pair of neutral Ge and Re atoms in vacuum, lowest state identified, atoms colliding head-on, vs. initial relative kinetic energy by scalar-relativistic PBE0 (remark: not checked against measurements) → internuclear separation at closest approach for E = 300 eV 0.892 Å, internuclear separation at closest approach for E = 1000 eV 0.665 Å, internuclear separation at closest approach for E = 3000 eV 0.4918 Å
diamond (C), nearest-neighbor N_C–H_i pair, charge 0, atom: N with 1 H at 1.30 Å and 3 C at 1.45 Å, part of the defect by r2SCAN ΔSCF (remark: such values missed their lab check) → N 1s core-level binding energy shift relative to substitutional N on the C site in charge state +1 -3.74 eV, initial-state contribution to the N 1s core-level shift relative to substitutional N on the C site in charge state +1 -4.35 eV, core-hole screening contribution to the N 1s binding-energy shift with respect to substitutional N_C with charge +1 0.61 eV
breaking of the Ga-P bond in a cluster model of GaP, Ga(OH)2(H2O)-PH2, on reaction with HF in the aqueous phase, 1 further explicit water, etchant at 1 mol/L, a path on which the metal first binds the new group by PBE0-D3(BJ)/SMD//B3LYP-D4 (remark: this method missed its lab check; the change with temperature is unreliable; the metal has fewer neighbors than in many solids, so may react far more easily than its film; the metal may hold too few waters; ωB97M-V's barriers on metals are below measured ones) → base-10 logarithm of the per-bond Eyring rate in s⁻¹ at 80 °C and an etchant concentration of 1 mol L⁻¹ 4.2
η-TiNi3 (space group P63/mmc), r2SCAN structure by HSE → areal ballistic conductance for transport normal to the (0001) plane 0.234 ×10¹⁵ S/m², areal ballistic conductance for transport normal to the (10-10) plane 0.163 ×10¹⁵ S/m², areal ballistic conductance for transport normal to the (11-20) plane 0.163 ×10¹⁵ S/m², areal ballistic conductance for transport normal to the (10-11) plane 0.178 ×10¹⁵ S/m²